DFT results

1. KGeO6I (P312), (11-20) surface, 7.6 Å film: TM CBM depth below vacuum 5.1 eV